DFT results

When Zr substituting for Ta (site 2 of 3) in TiTa5C3 (R3) (1 in 20) is calculated with PET-OMAD-S (machine-learned potential), the substitution energy is 0.18 eV.
We ran DFT-HSE06 on the (110) surface of RuAl8 (I4/mmm) (11.9 Å film) and found that its density of states within about 0.2 eV of the Fermi energy is 0.388 states/eV per atom.